Calculated properties

Zn$_3$InGa$_3$ intermetallic (P6$_3$/mmc) by r2SCAN meta-GGA -> reflectance at 450 nm 86 %, reflectance at 550 nm 86 %, reflectance at 633 nm 86 %, reflectance at 650 nm 86 %
In$_3$NpBr$_6$ (indium neptunium bromide) (P2$_1$/c) by r²SCAN+U -> theoretical E$_g$^dir 2.58 eV, theoretical fundamental gap including spin–orbit effects 2.30 eV